Computed values

DFT-HSE06 predicts that tetragonal In2Ni3W in P4/mmm has a density of states within about 0.2 eV of the Fermi level of 0.445 states/eV per atom. DFT (LDA) predicts that MoGeSi in Imm2 (on the lattice of TiGeSi) has a density of states within about 0.2 eV of the Fermi level of 0.354 states/eV per atom and a mean Fermi velocity of 4.804 10⁵ m/s. DFT-r2SCAN predicts that VRh2Ga in Fm-3m has a density of states within about 0.2 eV of the Fermi level of 0.998 states/eV per atom, a mean Fermi velocity of 1.869 10⁵ m/s, a spin polarisation near the Fermi level of 85.62 % and a largest spin moment on one atom of 1.561 μB. DFT-PBEsol predicts that tetragonal AuPt2Ru in P4/mmm has a density of states within about 0.2 eV of the Fermi level of 1.099 states/eV per atom, a mean Fermi velocity of 3.494 10⁵ m/s, a shear modulus (Hill average) of 87.74 GPa, a Young's modulus (Hill average) of 236.3 GPa, an elastic constant C11 of 430.4 GPa and an elastic constant C12 of 159.1 GPa. DFT-r2SCAN predicts that Ga2AlAsBi2 in P3m1 (on the lattice of Ga2AlAsSb2) has a density of states within about 0.2 eV of the Fermi level of 0.054 states/eV per atom. BEEF-vdW gives rock-salt columbium carbide in Fm-3m (ε_[111] = +1.5%, uniaxial) a density of states within about 0.2 eV of the Fermi level of 0.379 states/eV per atom, a mean Fermi velocity of 7.790 10⁵ m/s, an energy relative to the unstrained cell of 3.055 meV/atom and a uniaxial stress, positive in tension of 6.139 GPa. DFT-HSE06 gives tetragonal CuTaTi in P4/nmm (pressurized to 6 GPa) a density of states within about 0.2 eV of the Fermi level of 0.701 states/eV per atom. DFT-HSE06 gives PtCd3 in Pmmm (on the lattice of PtAu3) a density of states within about 0.2 eV of the Fermi level of 0.240 states/eV per atom and a mean Fermi velocity of 12.45 10⁵ m/s.